- Bi2FeZr3Hf3 (P31m), scandium-on-zirconium substitution, 1 in every 9 substituted: r2SCAN+SOC (remark: doubtful: it includes the strain energy of another functional's geometry) substitution energy -0.38 eV
- Hg2STe (I-42d), selenium-on-sulfur substitution, 1 in every 8 substituted: HSE06 substitution energy -0.17 eV
- CuAu3Pd2 (C2/m), silver-on-palladium substitution (site 1 of 3), 1 in every 12 substituted: vdW-DF-cx (remark: doubtful: it includes the strain energy of another functional's geometry) substitution energy -0.06 eV
- La3Ru2Sn7 (P2/m), In substituting for Sn (site 3 of 4), 1 in 14: PET-MAD-S 1.6 (machine-learned potential) substitution energy 0.06 eV
- Ti2ZrN3 (P-3m1), bismuth-on-zirconium substitution, 1 in every 8 substituted: r2SCAN+rVV10 substitution energy 8.29 eV
- Ti7CuAl6 (P2/m), Mg substituting for Ti (site 2 of 4), 1 in 14: r²SCAN substitution energy 0.94 eV
- MgBaS2O8 (R-3), selenium-on-sulfur substitution, 1 in every 8 substituted: r²SCAN substitution energy 3.60 eV
- Nb2ZrHfSi2 (I4mm), bismuth-on-silicon substitution (next to 4 Hf, 4 Nb and 1 Zr), 1 in every 10 substituted: HSE06 substitution energy 1.85 eV
- ZnCd4S4Se (Imm2), silver-on-cadmium substitution (site 4 of 4), 1 in every 12 substituted: PBEsol substitution energy 1.94 eV
- Sn2Ge9Si (Cm), lead-on-tin substitution (next to 4 Ge), 1 in every 4 substituted: r²SCAN substitution energy 0.59 eV
- AuFe4Zr (F-43m), manganese-on-iron substitution, 1 in every 16 substituted: SevenNet-0 (machine-learned potential) substitution energy 0.08 eV
- AgBa2B2O6 (C2/m), carbon-on-boron substitution, 1 in every 6 substituted: MACE-MPA-0 (machine-learned potential) substitution energy 1.49 eV
- SrB2F8 (C2/m), Al substituting for B, 1 in 8: PBEsol substitution energy -1.67 eV
- Sn4Pb2S3Se3 (P2/m), gallium-on-tin substitution (site 1 of 2), 1 in every 8 substituted: HSE06 (remark: doubtful: it includes the strain energy of another functional's geometry) substitution energy 0.18 eV
- SrCu2O2 (I41/amd), B substituting for Cu, 1 in 12: r2SCAN+D3(BJ) substitution energy -0.49 eV
- La6Sn2Te3S (P-1), Hf substituting for La (next to 2 S, 1 Sn and 3 Te), 1 in 18: r²SCAN substitution energy 3.26 eV